We ran PBEsol+DMFT at 600 K, paramagnetic on Cr$_2$Th$_3$N$_6$ (I4/mmm, #139) and found that its equal-time local moment from DMFT is 2.49 μ_B, its local magnetic moment at long times in dynamical mean-field theory is 1.85 μ_B and its energy gap from paramagnetic DMFT is 0.0 eV.